PbCdSTe in R3m, #160 was studied in DFT (r2SCAN), where its lattice constant a equals 4.243 Å and its lattice constant c equals 20.91 Å.
Within DFT (PBE), La2Pt3AuSn2Si2 in C2 (remark: doubtful: it includes the strain energy of another functional's geometry) is found to have an energy of mixing from La2Pt3AuSi4 and La2Pt3AuSn4 in the C2 structure of 81.87 meV/atom.
A sheet of C in R-3m (2 layers) was studied in PW91 (remark: doubtful: the gap is so narrow that the bands may be crossed or inverted), where its computed smallest direct gap equals 0.016 eV. When bulk C (diamond) is measured, the smallest direct gap is 7.3 eV (E0' transition).
Within DFT (r2SCAN), the (110) facet of argutite (germanium(IV) oxide) (12.5 Å thick) is found to have a computed smallest direct gap of 2.060 eV. Experiment gives bulk GeO2 (rutile, P42/mnm) a band gap of 4.68 eV.
a RhCu₂(001) slab in I4/mmm, #139 (21.8 Å thick) was studied in PW91 (remark: doubtful: it includes the strain energy of another functional's geometry), where its surface energy equals 1.56 J/m2.
an Ag₃Zn(010) slab in C2/m, #12 (8.5 Å thick) was studied in DFT (LDA), where its density of states within about 0.2 eV of the Fermi level equals 0.318 states/eV per atom.
Within DFT (r2SCAN), BaWO₄ (barium tungsten oxide) in C2/c, #15 is found to have a lattice constant a of 7.994 Å, a lattice constant b of 12.66 Å and a lattice constant c of 5.653 Å.
Within r2SCAN+SOC, TaCr2 in P63/mmc is found to have a density of states within about 0.4 eV of the Fermi level of 0.840 states/eV per atom.
Sr₂AsH in P4/mmm, #123 was studied in DFT (PBE), where its volume equals 27.1 Å³/atom.
Within DFT (PBEsol), a neutral Si monovacancy (VSi) (site 1 of 2) in HfZrSi₂O₈ in I4̄m2, #119 (calculated in a cell of 36 atoms) is found to have a net spin moment of the cell of 4.001 μB and a largest spin moment on one atom of 0.701 μB.
Within DFT (PBE), an Au₆Cu(112̄0) slab in R3̄m, #166 (4.4 Å thick) is found to have a work function of 4.99 eV.
Within PW91, MoW₂Al in Imm2, #44 (remark: doubtful: it includes the strain energy of another functional's geometry) is found to have an energy of mixing from Mo3Al and W3Al in the Immm structure of 5.613 meV/atom.